Computed values

With SevenNet-0 (machine-learned potential), we obtain for cubic VMo₃ (space group Fm-3m) (P = 5 GPa) a Hill-averaged shear modulus GH of 23.37 GPa, a polycrystalline Young's modulus (Hill) of 68.22 GPa, an elastic stiffness coefficient c11 of 355.6 GPa, an elastic stiffness coefficient c12 of 244.5 GPa, an elastic stiffness coefficient c44 of 11.92 GPa and a Poisson's ratio (Voigt–Reuss–Hill average) of 0.460.

With PET-OMat-S (machine-learned potential), we obtain for hexagonal LiNbS₂ (space group P-6m2) a lowest zone-centre optic mode frequency (negative when imaginary) of 198.8 cm^-1.

Calculations on monoclinic ordered Cd₀.₂Zn₀.₈Se₀.₆Te₀.₄ (space group Cm) with r²SCAN yield a Hill-averaged shear modulus GH of 24.27 GPa, a polycrystalline Young's modulus (Hill) of 63.49 GPa, a Poisson's ratio (Voigt–Reuss–Hill average) of 0.308, a longitudinal sound velocity vl (polycrystalline) of 3.982 km s⁻¹ and a polycrystalline transverse sound velocity of 2.097 km s⁻¹.

With r²SCAN, we obtain for tetragonal LiBSe₂ (space group I-42d) (-1.5% [001] uniaxial strain, lateral dimensions fixed) a calculated VBM–CBM gap of 2.31 eV.

With PBEsol, we obtain for orthorhombic barium cuprate (BaCuO₂) (space group Cmmm) (uniaxial [010] strain of +1.6%) an energy relative to the unstrained structure of 2.553 meV atom⁻¹ and a uniaxial normal stress (compression negative) of 3.412 GPa.

Calculations on monoclinic YScTi₄Co₂ (space group Pm) (P = 5 GPa) with LDA (remark: doubtful: the average over energy may be far from the value at the Fermi level itself, and can even change the other way) yield a N(E) within ~0.2 eV of EF of 1.252 states/eV per atom.

Calculations on tetragonal WNi₂ (space group I4/mmm) (using the NbNi₂ cell parameters) with HSE06 yield a calculated VBM–CBM gap of 0.00 eV.

With r²SCAN, we obtain for U4Te3O4 (space group I4/mmm) (+3% uniaxial strain along [001]) a magnetic moment of 0.91 μB per atom.

Calculations on tetragonal Ti₂Ni₄SnGa (space group P4/mmm) with HSEsol yield a calculated VBM–CBM gap of 0.00 eV.

Calculations on tetragonal Cs₂InH₅ (space group P4/mmm) (uniaxial [110] strain of +2%) with HSE06 yield a cell length a of 6.603 Å, a c lattice constant of 4.123 Å, a crystallographic density Dx of 3.564 g/cc, an average nearest-neighbor distance of 2.239 Å, a shortest In–X distance (X in the first shell) of 1.920 Å and a longest In–neighbour distance in the first coordination sphere of 2.061 Å.

Calculations on rhombohedral Sr₂NaO₂I (space group R-3m) (using the Sr₂AgO₂I cell parameters) with SevenNet-l3i5 (machine-learned potential) yield an elastic stiffness coefficient c44 of 1.24 GPa and a Poisson's ratio (Voigt–Reuss–Hill average) of 0.422.

Calculations on orthorhombic ordered W₀.₇₅Mo₀.₂₅O₃ (space group Pmmm) with LDA (remark: doubtful: it includes the strain energy of another functional's geometry) yield a ΔHf of -2.41 eV/atom.

With r²SCAN, we obtain for AgPSe (space group Pnma) a longest P–neighbour distance in the first coordination sphere of 2.400 Å.

Experiment gives Mg2Ni (P6222) a Debye temperature of 420 K (Ni-site Debye temperature only, from gamma-ray scattering, nuclear resonant photon scattering). Calculations on cubic Mg₂Ni (space group Fm-3m) with CHGNet 0.3.0 (machine-learned potential) yield a longitudinal sound velocity vl (polycrystalline) of 4.783 km s⁻¹, a polycrystalline transverse sound velocity of 2.295 km s⁻¹ and a Debye temperature from elastic constants of 286.9 K.

With PBEsol, we obtain for calcite-type manganese carbonate (uniaxial [0001] strain of +1%) a magnetic moment of 0.00 μB per atom.

With SevenNet-0 (machine-learned potential), we obtain for Zr5Mn4Ru (space group P4/mmm) a lowest zone-centre optic mode frequency (negative when imaginary) of 33.49 cm^-1.